At the r²SCAN+rVV10 level, Ti-alloyed polar Pca2₁ HfO2 with Ti on 6.25% of cation sites (biaxially strained (-3%) (001) film, one Hf30Ti2O64 special quasi-random supercell, monodomain state, direction 1 the long axis and direction 3 the polar axis, with P measured from fluorite) shows a clamped-ion piezoelectric constant e33 of 0.69 C/m², an internal-strain part of the piezoelectric constant e33 of -1.07 C/m² and a clamped-ion elastic constant C33 of 476 GPa.
According to r²SCAN-D4//PBE0-D3(BJ), the gas-phase reaction TaBr5 → TaBr4 + Br has a bond dissociation enthalpy at 298 K of 284.0 kJ/mol.
At the HSE06 on r²SCAN geometries level, the negative Frank partial dislocation in ZnSe (#216) (b = 1/3⟨111⟩, line direction ⟨110⟩, stacking fault on (111), lowest-energy core structure found, dislocation dipole array with core separation 17 Å) (remark: this method missed its lab check) shows a highest filled level above the bulk valence band (over both cores, with a bulk gap of 2.42 eV) of 0.90 eV and a lowest empty level above the bulk valence band (over both cores, with a bulk gap of 2.42 eV) of 2.20 eV.
At the DFT-LDA level, Be and Ti co-doped wurtzite AlN (8.33% and 8.33% of cation sites, respectively) (0 GPa, Al40Be4Ti4N48 quasirandom supercell, single configuration, one polar domain) (remark: not checked against measurements) shows an elastic constant C11 of 372 GPa, an elastic constant C12 of 146 GPa, an elastic constant C13 of 124 GPa, an elastic constant C33 of 315 GPa and an elastic constant C44 of 109 GPa.
According to r2SCAN meta-GGA, an O atom (bonded to 1 In, 2 Ga and 1 Zn; to 1 In and 2 Ga without the defect; 2.88 Å from the defect) at an O vacancy holding one H (charge +1; as H on metal; the missing O was bonded to 1 In and 2 Ga; nearest metals In at 2.0 Å, Ga at 2.7 Å, Ga at 2.9 Å, Zn at 3.2 Å and Zn at 3.3 Å) in reduced-density amorphous InGaZnO4 (ρ = 4.75 g cm⁻³) (remark: not checked against measurements; a learned potential made the glass; includes a lasting rearrangement of the glass; without the cell's charged background, about 0.2 eV higher per unit of positive charge; with the core hole its sign may differ) has an initial-state O 1s binding-energy shift (relative to its element's mean in the defect-free film) of 0.62 eV and an initial-state O 1s binding-energy shift (relative to the same atom without the defect) of 0.11 eV.
At the r2SCAN meta-GGA level, As on the Si site at the (101) twin boundary in MnP-type NiSi (most open Si substitutional site, solute coverage 1/1.01 nm⁻²) (remark: not checked against measurements) shows a segregation energy from a substitutional site in bulk NiSi (negative if bound) of -0.25 eV.
At the ωB97M-V/C-PCM//B3LYP-D4 level, the aqueous cleavage of the Ge-O bond of Ge(GeH3)3-OH (a cluster model of germanium) by HF2⁻ (3 further explicit waters, etchant at 1 mol/L, associative path) (remark: this method missed its lab check) shows a Gibbs energy of the product complex relative to the separated reactants (25 °C) of 11.7 kJ/mol.
According to transition-state theory on rev-vdW-DF2//r²SCAN+rVV10, the reaction [C4H9S]* + Ru(dmbd)(CO)3 → [C4H9S]Ru(dmbd)(CO)2* + CO (Ru(dmbd)(CO)3 = tricarbonyl(2,3-dimethylbutadiene)ruthenium) at a full inhibitor layer of butanethiol (bound by BuSH → C4H9S* + ½ H2; 5.6 per nm²) on bare TiN(100) (1.78 nm² cell, gas at 10 Pa) (remark: not checked against measurements; from a constrained structure, not a true saddle; its electronic state is in doubt; the reference layer relaxed to a lower form; with estimated vibrations) has a Arrhenius activation energy of the reaction from the adsorbed state (250 °C) of 5.45 eV and a log10 of the rate constant of the reaction from the adsorbed state in s⁻¹ (250 °C) of -41.4.
According to r²SCAN-D4//PBE0-D3(BJ), the gas-phase reaction TeH(NEt2) → Te + HNEt2 (remark: not checked against measurements; spin-orbit coupling is treated only roughly) has a reaction enthalpy at 298 K of 50.5 kJ/mol.
At the scalar-relativistic MP2 level, a neutral P atom interacting with a neutral Ge atom in vacuum (lowest state identified, atoms colliding head-on, vs. initial relative kinetic energy) (remark: not checked against measurements) shows a distance of closest approach (at 1000 eV) of 0.4917 Å and a distance of closest approach (at 3000 eV) of 0.3253 Å.
According to transition-state theory on rev-vdW-DF2//r²SCAN+rVV10, the reaction C6H17N2Si* + H2O → SiMe2(NMe2)2 + OH* at a full inhibitor layer of bis(dimethylamino)dimethylsilane (bound by SiMe2(NMe2)2 → SiC6H17N2* + ½ H2; 1.9 per nm²) on bare Ru(0001) surface (in-plane cell area 1.57 nm², pressure of the gas 10 Pa) (remark: r2SCAN+rVV10 missed its lab check on layers' densities and losses; the loss may only thin the layer; the reference surface relaxed to a lower form) has a log10 of the net rate per site in s⁻¹, ignoring competing reactions (150 °C) of -4.0, a log10 of the net rate per site in s⁻¹, ignoring competing reactions (250 °C) of -3.0, a log10 of the net rate per site in s⁻¹, ignoring competing reactions (350 °C) of -2.3 and a log10 of the net rate per site in s⁻¹, ignoring competing reactions (450 °C) of -1.8.
According to rev-vdW-DF2, a lone Ru atom on otherwise adsorbate-free θ-TaN(0001) with Ta as the outermost layer (remark: the same calculation in r2SCAN+rVV10 missed its lab check on barriers) has a hopping diffusion barrier in the easiest direction of 0.423 eV.